Compound	Symmetry	Case	Method	Remark	Directional harmonic mean hole mass ⟨1/mh*⟩⁻¹ [mₑ]
C₄Cl₆	No. 12	-	DFT-LDA	-	2.080
Ba₂SiO₄	No. 11	-	PBEsol+D3(BJ)	doubtful	4.375
Sn₂H₂Cl₄	No. 14	pressure: 1 GPa	GLLB-SC	-	1.646
AgAuS	No. 46	P1 ordering, 50% unlike pairs	r2SCAN+D3(BJ)	-	0.297
InGaZnO4	R3m	-	MS2	-	1.061
SiP₂O₆F₂	No. 147	biaxially strained by -1.5% in the (0001) plane	DFT-LDA	doubtful	2.815
Bi₃NbO₇	No. 20	biaxially strained by +0.8% in the (010) plane	DFT (PBEsol)	doubtful	1.284
monoclinic HfO₂	-	sheared by +3% between the [010] and [001] axes	r2SCAN meta-GGA	doubtful	2.579
K₂Li₂HfS₄	No. 12	sheared by +1.12% between the [010] and [001] axes	r2SCAN+rVV10+SOC	doubtful	0.755
K₄CuAgSbBi	No. 8	+0.5% strain applied along the [001] axis	EV93	-	1.557
PbGe₂Se₂Te	No. 156	-	DFT-LDA	-	0.094
ordered Mg₀.₄Cd₀.₆Se₀.₆Te₀.₄	No. 160	under biaxial strain of -4.5% in the (10-10) plane, other dimensions fixed	DFT (PBEsol)	doubtful: the gap is so narrow that the bands may be inverted	0.232
Te2Se	P63mc	-	r2SCAN+rVV10	-	0.287
VS2H	R3m	on the lattice of TaS2H	rVV10	-	3.778
Cu₂CaSiS₃Se	No. 8	-	vdW-DF3-opt1	-	0.656
Ga₂Al₅P₄As₃	No. 160	-	DFT (PBEsol)	-	0.230